compound & space group & system & functional & remark & result \\
\hline
amorphous In-Zn oxide (In:Zn = 1:1) & - & O atom (bonded to 4 Zn; 2.75 Å from the defect) at an O vacancy (charge 0; the missing O was bonded to 1 In and 2 Zn; nearest metals Zn at 1.7 Å, In at 1.8 Å, Zn at 2.3 Å, Zn at 3.4 Å and Zn at 3.5 Å) & LAK on r2SCAN geometries & such values missed their lab check; a learned potential made the glass; the structure isn't a minimum in HSE06 & ¹⁷O NMR quadrupolar coupling parameter C_Q 3.10 MHz \\
gaseous RhCl5 & - & - & ωB97M-V//ωB97X-D3(BJ) & - & 2S+1 (ground state) 3 \\
α-cristobalite SiO2(101) surface with 4.9 single silanol groups per nm² & - & band of the N-C stretch of CH3 bonded to N (mixed with the C-C stretch of CH3 bonded to C; one mode per cell) at the reacting site before the step O-Hf(NEtMe)(OH)2* + H2O → O-Hf(OH)3* + HNEtMe (earlier: Hf(NEtMe)4 binds at O-H and loses NEtMe as HNEtMe, then H2O replaces the grafted group's NEtMe with OH, releasing HNEtMe (twice)), cell covering 1.6 square nanometres & GGA-PBEsol & not checked against measurements; rough, from few k-points & in-plane IR intensity per cell (x + y) 8.6 km/mol \\
hydroxylated α-Al2O3(0001), with 15.3 bridging OH per nm² & - & C atom (bonded to H and 2 C; one of 6 alike) of intact adsorbed Mg(EtCp)2, coverage 0.73 per nm² & HSE06 ΔSCF on r2SCAN+rVV10 geometries & not checked against measurements; partly dissociated, with a bond stretched by over 18% & core-level C 1s binding-energy shift (relative to C bonded to H, 2 C and Mg in gaseous Mg(EtCp)2, a mean over 6 such atoms) -2.97 eV \\
HfZrO4 & Pc & La on Hf's site next to interstitial H, polar orthorhombic phase, Hf and Zr in alternate (001) planes, charge -1, spin 1/2, about C1 symmetry, nucleus: Zr with 7 O at 2.07 to 2.30 Å, with the most spin & PBEsol on HSE06 geometries & this charge is never the stable one & spin-up minus spin-down electron count in the atom's Voronoi cell 0.258 electrons \\
NH3 binding to [Bi(NH3)3(H2O)5]³⁺ in water (giving [Bi(NH3)4(H2O)4]³⁺ + H2O) & - & - & DLPNO-CCSD(T)/CBS//B3LYP-D4 plus ωB97M-V/SMD solvation with no outer waters & the same calculation in ωB97M-V/SMD missed its lab check; the method's mean absolute error on like measurements is 9.5 log units & log₁₀ K_bind (25 °C) 3.6 \\
a free-standing (110) film of 6 cation layers cut from rutile (P42/mnm) TiO2 & - & 2×1 cell, bare, doped with 1 Be for Ti and 1 O vacancy per 38 Å² cell, dopants in the second cation layer & r2SCAN+rVV10 & this method missed its lab check & Be segregation energy relative to the film center, negative when favorable 0.259 eV per Be \\
gas-phase protolysis Pt(CH3)2CpCl + HCl → Pt(CH3)CpCl2 + CH4 & - & - & PBE0-D3(BJ)//ωB97X-D3(BJ) & the same calculation in ωB97M-V missed its lab check on transition metals' reaction enthalpies & ΔH_rxn at 298 K -47.7 kJ mol⁻¹ \\
initially unpassivated rhodium (111) surface with fluorine adsorbed to an areal density of 12.1 atoms/nm² & - & simulation cell with a 0.75 nm² cross-section parallel to the surface & r2SCAN+rVV10 & a rebuilt layer, which a real surface needn't reach; from a provisional projection; r2SCAN+rVV10's magnetism here may be an artefact & avg. ICOHP (Rh–Rh back bonds, intact), before modification, surface Rh binding 1 added F -1.27 eV; back-bond strength as mean ICOHP after modification, intact Rh–Rh bonds of surface Rh bonded to 1 added F -1.23 eV \\
bare Si0.5Ge0.5(100), with buckled dimers (p(2×2)) & - & one impact of a neutral 15 eV Ar atom, incident along the normal, aimed at a point 0.1 Å from the highest atom, which is Ge, on a line that passes 0.09 Å from Ge at the top and 1.84 Å from Ge 1.7 Å below the top, slab at 0 K, at the moment of the greatest force on the projectile & r²SCAN & not checked against measurements; one trajectory, not a mean & potential energy referenced to the undisturbed surface and a distant projectile 9.41 eV \\
Ta at the coincidence interface of Rh(111) with Ti-terminated TiN(111) & - & one solute atom per 1.00 nm², matched at 16:13 surface cells, rotated by 13.9°, TiN strained by -0.4% and -0.4% & r²SCAN & this method missed its lab check; an idealized interface, with no sites tried inside the TiN; the conductor would break within itself first & Rice-Wang strengthening energy per solute atom (positive = strengthening, negative = embrittling), solute remaining on the TiN surface 4.14 eV; areal change in work of separation caused by the solute (negative if embrittling), solute on the TiN fracture surface 0.66 J m-2 \\
hafnium oxide & Pca21, #29 & La–F defect pair (La_Hf–F_O), global-minimum configuration found for each charge state & HSE & not checked against measurements & E_f(strained) − E_f(unstrained) for q = -2 at E_F = E_VBM, hydrostatic ΔV/V_0 = -1.5% 347 meV; E_f(strained) − E_f(unstrained) for q = -2 at E_F = E_VBM, hydrostatic ΔV/V_0 = +1.5% -327 meV; E_form(ε_biax = -2%) − E_form(ε_biax = 0), (001) plane, q = -2, E_F = E_V 344 meV; E_form(ε_biax = +2%) − E_form(ε_biax = 0), (001) plane, q = -2, E_F = E_V -368 meV; formation energy change ΔE_form at the VBM for defect charge -2 (uniaxial stress ∥ [100], -1% strain) 46 meV; formation energy change ΔE_form at the VBM for defect charge -2 (uniaxial stress ∥ [100], +1% strain) -46 meV \\
O at the coincidence interface of Mo(110) with β-Si3N4(0001) & - & one solute atom per 1.05 nm², matched at 15:2 surface cells, rotated by 19.5°, Si3N4 strained by 3.6% and 1.5% & r²SCAN & not checked against measurements; an idealized interface, with no sites tried inside the Si3N4; a lower structure may exist; the fracture surfaces are metastable; the parted face has a broken bond, near which the guest sits; includes a transfer of charge that parted faces wouldn't have & surface segregation energy of an interstitial solute from bulk Mo onto the Si3N4 fracture surface (< 0 when bound) -1.86 eV \\
Hf0.25Zr0.75O2:Ba (Pca2₁, 3.12% cation-site substitution, 1.56% of O sites vacant for charge balance) & - & zero stress, single Zr24Hf7BaO63 SQS, single domain, axis 1 ∥ long axis, axis 3 ∥ P (fluorite reference) & r2SCAN+rVV10 & - & e33^clamped-ion 0.60 C/m²; internal-strain contribution to the piezoelectric constant e33 -2.18 C/m²; C33 (clamped-ion) 414 GPa \\
amorphous In-Ga oxide (In:Ga = 1:5) & - & Ga atom (with a share of the trapped electrons; neighbours O at 1.86, 1.89 and 1.90 Å; nearest metal In at 2.62 Å; 4.11 Å from the defect) at interstitial H (charge -1; as a hydroxyl; nearest metals Ga at 2.3 Å, Ga at 2.7 Å, Ga at 2.7 Å, Ga at 2.7 Å and In at 2.8 Å) & LAK ΔSCF on r2SCAN geometries & not checked against measurements; a learned potential made the glass; metals trap two of the electrons, and in HSE06 such forms are almost never as stable as charge +1; includes a lasting rearrangement of the glass; without the cell's charged background, about 0.2 eV higher per unit of positive charge & ΔBE(Ga 2p) relative to the Ga mean in the defect-free film -0.55 eV \\
antiparallel bilayer of Bi2SeTe2 midway between AbCaB CbAcB and AbCaB AcBaC stacking & - & site order: bottom to top, uppercase = anion & LDA & not checked against measurements & energy relative to AbCaB CbAcB stacking 37.57 meV per unit cell; interlayer spacing d (between the facing atomic planes) 2.982 Å \\
hexagonal lanthanum oxide & - & N–N defect pair (N_O–N_O), charge +1, spin 1/2, on the O site with 6 La at a mean 2.73 Å and the O site with 4 La at a mean 2.39 Å, about Cs symmetry, nucleus: N with 1 N at 1.36 Å and 3 La at 2.34 to 2.50 Å, part of the defect, 1.36 Å from the atom with the most spin & r2SCAN on HSE06 geometries & this charge is never the stable one & ¹⁴N nuclear quadrupole coupling constant -4.01 MHz; spin-up minus spin-down electron count in the atom's Voronoi cell 0.382 electrons \\
amorphous In-Ga-Zn oxide (In:Ga:Zn = 1:1:4) & - & In atom (bonded to 5 O; 3.91 Å from the defect) at interstitial H (charge +1; as a hydroxyl; nearest metals Zn at 2.4 Å, Zn at 2.4 Å, Zn at 2.4 Å, Zn at 2.6 Å and In at 2.7 Å) & r²SCAN & not checked against measurements; a learned potential made the glass; includes a lasting rearrangement of the glass; without the cell's charged background, about 0.2 eV higher per unit of positive charge; with the core hole its sign may differ & initial-state contribution to the In 1s binding energy shift from the average over In atoms in the defect-free film -0.18 eV; initial-state contribution to the In 1s binding energy shift, referenced to the same atom with no defect present 0.12 eV \\
clean (110) surface of molybdenum & - & band of the bend of SiH bonded to four Mo (the lower in wavenumber of 2 such; one mode per cell) at the reacting site after the step SiH3* → SiH2* + H* (earlier: SiH4 dissociates at its bond to H), cell covering 1.1 square nanometres & r2SCAN+rVV10 & not checked against measurements; the product may have lower forms & IR intensity per cell with the field normal to the surface 0.0 km/mol \\
amorphous In-Ga-Zn-O (In:Ga:Zn = 1:3:6) & - & O atom (bonded to 4 Zn; 3.57 Å from the defect) at an O vacancy (charge 0; the missing O was bonded to 1 Ga and 3 Zn; nearest metals Zn at 1.5 Å, Ga at 1.6 Å, Zn at 2.0 Å, Zn at 2.7 Å and Zn at 3.5 Å) & r²SCAN & not checked against measurements; a learned potential made the glass; with the core hole its sign may differ & initial-state contribution to the O 1s binding energy shift from the average over O atoms in the defect-free film 0.39 eV; initial-state contribution to the O 1s binding energy shift, referenced to the same atom with no defect present -0.07 eV \\
diamond (carbon) & - & interstitial N atom (N_i), charge -1, C2v symmetry, local vibrational mode: the highest of 2, mainly a stretch of C-N & r²SCAN & - & isotopic shift in harmonic frequency on replacing the defect's ¹⁴N with ¹⁵N -25.1 1/cm; ¹²C→¹³C isotope shift of the harmonic frequency for one C atom 1.27 Å from the defect's N -41.3 1/cm \\
amorphous oxide of Ga and Zn in the atomic ratio 5:1 & - & O atom (bonded to 3 Ga and 1 Zn; to 2 Ga and 1 Zn without the defect; 2.65 Å from the defect) at an O vacancy (charge 0; the missing O was bonded to 3 Ga; nearest metals Ga at 1.3 Å, Ga at 1.4 Å, Ga at 3.0 Å, Ga at 3.2 Å and Ga at 3.5 Å) & HSE06 on r2SCAN geometries & such values missed their lab check; a learned potential made the glass; includes a lasting rearrangement of the glass & ¹⁷O NMR quadrupolar coupling parameter C_Q 2.08 MHz \\
elementary step HCHO* → CH2* + O* on Cl-covered Ir(111) with 7.8 preadsorbed Cl atoms per nm² & - & 1.03 nm² of surface per periodic cell & RPBE//rev-vdW-DF2 & the layer rearranges into a higher form than its reference, and a lower one may exist; an adsorbed state may be short-lived; the barrier may be too high, as the path starts above the reactants' lowest state; the search may have missed a lower arrangement of the layer; a lower path, on which other bonds change too, may exist; the reactant is unbound in this method, so this means little & transition-state energy relative to the adsorbed reactant 2.47 eV \\
Ru(0001), with a quarter layer of O in hcp hollows (2×2) & - & band of the symmetric C-H stretch of CH3 bonded to N (one mode per cell) at the reacting site after the step SiMe3(NMe2) → SiMe3* + NMe2*, 1.0 nm² cell & rev-vdW-DF2 & not checked against measurements; the product may have lower forms & IR intensity per cell with the field normal to the surface 11 km/mol \\
alpha-gallium nitride & - & F–Cd defect pair (F_i–Cd_Ga), charge -1, spin 1/2, about C1 symmetry, nucleus: Cd with 4 N at 2.15 to 2.52 Å and 1 F at 2.37 Å, part of the defect, 2.52 Å from the atom with the most spin & DD-PBE0 on HSE06 geometries & the isotropic part lacks core polarization & ¹¹¹Cd isotropic hyperfine coupling constant 197 MHz; b(¹¹¹Cd) [A∥ = a + 2b] -21.9 MHz \\
diamond cubic silicon & Fd-3m, #227 & Au–Al defect pair (Au_Si–Al_Si), charge 0, spin 1, about C3v symmetry, nucleus: Au with 3 Si at 2.42 Å and 1 Al at 2.56 Å, part of the defect and with the most spin & r2SCAN on HSE06 geometries & transition-metal guests' couplings missed their lab check; the ground state is unsure; the orbital term is left out, and may be large & ¹⁹⁷Au isotropic hyperfine coupling constant -44.5 MHz; ¹⁹⁷Au hyperfine anisotropy parameter (A_∥ − a_iso)/2 -9.38 MHz \\
amorphous In-Ga-Zn-O (In:Ga:Zn = 2:1:3) & - & O atom (bonded to 1 In, 1 Ga and 1 Zn at 1.82 to 2.13 Å), undefected host, quenched structure no. 5 & r2SCAN with semicore states & such values missed their lab check; a learned potential made the glass & ¹⁷O NMR quadrupolar coupling parameter C_Q 4.32 MHz \\
calcium and zirconium co-doped GaN, hexagonal BN-like polymorph with planarity enforced, 16.7% and 16.7% of cation sites respectively & - & lattice-matched in plane to wurtzite (0001), biaxially strained by -2%, one SQS supercell (Ga32Ca8Zr8N48) & r2SCAN+rVV10 & the same calculation in HSE06 missed its lab check & computed E_g (counting any defect levels) 1.90 eV \\
initially unpassivated silver (111) surface with sulfur adsorbed to an areal density of 6.9 atoms/nm² & - & reaction H2S(g) → S(surface) + H2(g), simulation cell with a 0.86 nm² cross-section parallel to the surface & RPBE//r2SCAN+rVV10 & r2SCAN+rVV10 missed its lab check; a rebuilt layer, which a real surface needn't reach & mean ΔE_rxn from zero up to this coverage 0.02 eV \\
ZrO2:(Sc,V) in the polar Pca2₁ phase, on 6.25% and 6.25% of cation sites respectively & - & stress-free, single Zr28Sc2V2O64 special quasirandom structure, collective polarization reversal through the nonpolar tetragonal intermediate & GGA-PBEsol & the same calculation in r2SCAN+rVV10 missed its lab check; real films switch at far lower fields & E_c (intrinsic, max. path slope, forward) 7.8 MV/cm; intrinsic coercive field from the maximum slope of the switching path, backward 7.6 MV/cm \\
wurtzite aluminum nitride & - & S–C defect pair (S_N–C_N), charge +1, spin 1/2, about Cs symmetry, nucleus: C with 4 Al at 1.94 to 2.03 Å, part of the defect and with the most spin & PBEsol on HSE06 geometries & - & isotropic HFCC for ¹³C 31.1 MHz; axial component b of the carbon-13 hyperfine tensor (A∥ = a + 2b) 50.2 MHz; spin-up minus spin-down electron count in the atom's Voronoi cell 0.564 electrons \\
clean (100) facet of the cubic polymorph of TaN (distorted structure) & - & O atom (bonded to C, and to Ta of the surface; one of 2 alike) of intact adsorbed CO2, areal coverage of 0.65 per square nanometer & RPBE ΔSCF on r2SCAN+rVV10 geometries & not checked against measurements; the thin slab distorts; the surface is metastable, as it has a lower form; the slab is probably too thin, so it may be 0.4 eV off; a bond of the surface opens & O 1s binding energy shift relative to O bonded to C in gas-phase CO2 (work function of the adsorbate-free surface added) -6.95 eV \\